Computed values

At the PET-OMat-S (machine-learned potential) level, LaMn₂Ge₂N (space group Cmmm) shows a G_Hill of 52.99 GPa, a modulus of elasticity (Hill average) of 133.8 GPa, a Voigt-Reuss-Hill Poisson ratio ν_VRH of 0.262, a polycrystalline longitudinal elastic wave velocity v_l of 4.806 km/s, a polycrystalline transverse sound velocity of 2.728 km/s and a θ_D from elastic constants of 359.4 K.
According to PET-OMat-S (machine-learned potential), SrGeSe₂ (space group Pmc2₁) has a G_Hill of 20.81 GPa, a modulus of elasticity (Hill average) of 51.87 GPa, a maximum zone-centre vibrational frequency of the computational cell of 244.5 1/cm, a Voigt-Reuss-Hill Poisson ratio ν_VRH of 0.246, a polycrystalline longitudinal elastic wave velocity v_l of 3.553 km/s and a polycrystalline transverse sound velocity of 2.061 km/s.
At the rVV10 level, C6H5FN2S2 (space group P21/c) shows a G_Hill of 4.89 GPa, a modulus of elasticity (Hill average) of 13.15 GPa and a Voigt-Reuss-Hill Poisson ratio ν_VRH of 0.344.
At the MACE-MPA-0 (machine-learned potential) level, Cs₄SnO₄ (space group C2/m) (remark: doubtful: it relaxed to a cell whose proportions differ from the given one's by over 8%) shows a G_Hill of 4.04 GPa, a modulus of elasticity (Hill average) of 11.19 GPa, a Voigt-Reuss-Hill Poisson ratio ν_VRH of 0.385, a polycrystalline longitudinal elastic wave velocity v_l of 2.175 km/s, a polycrystalline transverse sound velocity of 0.940 km/s and a θ_D from elastic constants of 103.1 K.